Computed values

| formula | space group | system | functional | remark | formation enthalpy [eV] |
|---|---|---|---|---|---|
| Pt12Pd3Ga | P4/mmm | neutral Pt vacancy (site 2 of 5), 32-atom cell, from the pure elements | PET-OMat-S (machine-learned potential) | - | 0.68 |
| PbHgZn2Te4 | Pmm2, No. 25 | neutral Te vacancy (next to 2 Hg and 2 Zn), 32-atom simulation cell, with respect to the elemental phases | r2SCAN+SOC | doubtful: it includes the strain energy of another functional's geometry | 2.07 |
| La2AgCu3Al4 | P-4m2 | neutral Cu-on-Al antisite (site 3 of 3), 30-atom cell, from the pure elements | PET-OMat-S (machine-learned potential) | - | 0.90 |
| Cd2HgS3 | P3m1, No. 156 | neutral Hg-on-Cd antisite (site 2 of 2), 24-atom simulation cell, with respect to the elemental phases | DFT-PBEsol | - | 0.90 |
| ordered InAs0.75Sb0.25 | Pmm2, No. 25 | neutral Li interstitial, 32-atom simulation cell, with respect to the elemental phases | r2SCAN+D4 | doubtful: the k-mesh, or the interpolation on it, may be too coarse | -0.51 |
| ScTi2Co3 | P4/mmm, No. 123 | neutral Co-on-Ti antisite, 24-atom simulation cell, with respect to the elemental phases | MACE-MPA-0 (machine-learned potential) | - | 1.34 |
| Ti5Nb2C6N | P1 | neutral N-on-C antisite (site 4 of 6), 28-atom cell, from the pure elements | r2SCAN+rVV10 | - | -1.70 |
| Ru2RhPt | P4mm | neutral Ru vacancy (next to 4 Rh and 8 Ru), 32-atom cell, from the pure elements | DFT-PBEsol | - | 2.87 |
| Sc4Pd2NiZn | R-3m, No. 166 | neutral Sc-on-Zn antisite, 32-atom simulation cell, with respect to the elemental phases | DFT-r2SCAN | - | 1.74 |
| Ti3Nb3Ge4 | Amm2, No. 38 | neutral Ge vacancy (site 1 of 3), 40-atom simulation cell, with respect to the elemental phases | DFT-r2SCAN | - | 3.11 |
| NbPtS3Se | Pm, No. 6 | neutral S vacancy (site 3 of 3), 24-atom simulation cell, with respect to the elemental phases | r2SCAN+D3(BJ) | - | 0.52 |
| In2AlP2As | Cm | neutral P vacancy (site 3 of 4), 36-atom cell, from the pure elements | DFT-HSE06 | doubtful: it includes the strain energy of another functional's geometry | 3.16 |